{"compound": "Pb2ZnO2Cl2", "space_group": "C2/m", "method": "rev-vdW-DF2", "effective mass of electrons [m_0]": 0.47}